Computed values

Formula  Symmetry  System  Method  E_strain [meV atom⁻¹]  Uniaxial tensile stress (negative in compression) [GPa]
MoSi2Ti3  No. 42  +2% strain along the [010] axis, no transverse cell relaxation  MACE-MPA-0 (machine-learned potential)  5.467  5.723